{"formula": "Co2Ni3Cu", "sg": "P-3m1", "case": "neutral Cu vacancy, 36-atom cell, from the pure elements", "xc": "r2SCAN meta-GGA", "formation energy E_f [eV]": 1.44}
{"formula": "InGe3", "sg": "I4/mmm, No. 139", "xc": "DFT (PBEsol)", "E_form [eV per atom]": 0.23}